Computed values

[r2SCAN meta-GGA] yttrium scandium indium nitride (YScInN3) (space group P3m1, no. 156): calculated direct band gap = 2.456 eV
[PBE+D4] GaTe, sheet, on the lattice of GaSe: ionization potential (IP) = 4.27 eV
[MACE-MPA-0 (machine-learned potential)] cubic BaSnO3 (space group Pm-3m, no. 221): ΔH_f = -2.33 eV per atom
[DFT (PBE)] SrBaRu2O6 (space group Fm-3m): atomic volume = 12.8 Å³/atom
[r2SCAN meta-GGA] magnesium cadmium zinc telluride (Mg2CdZn2Te5) (space group Imm2, no. 44), +1.5% (010) biaxial strain, out-of-plane dimension fixed: calculated bandgap energy = 1.76 eV
[r2SCAN meta-GGA] In4Al2As5Sb (space group Cm, no. 8): atomic volume = 27.5 Å³/atom
[SevenNet-0 (machine-learned potential)] HgBa2Ca2Mn3O8 (space group P4/mmm, no. 123): bulk modulus = 39 GPa
[r2SCAN meta-GGA] HfGeO4 (space group P-4m2, no. 115): ΔH_f = -2.61 eV per atom
[WC] W2IrPt intermetallic (space group Pmm2, no. 25) (remark: doubtful: it includes the strain energy of another functional's geometry): ΔH_f = -0.29 eV per atom
[PET-MAD-S 1.6 (machine-learned potential)] Ga5NSb4 (space group I-4): ΔH_f = -0.15 eV per atom
[DFT (PBEsol)] Ti2NbC2N (space group I4mm, no. 107), uniaxial [100] strain of -1.5%: atomic volume = 10.0 Å³/atom
[HSE06 hybrid DFT] barium strontium zirconium oxide (BaSrZr2O6) (space group R3m, no. 160): calculated direct band gap = 4.892 eV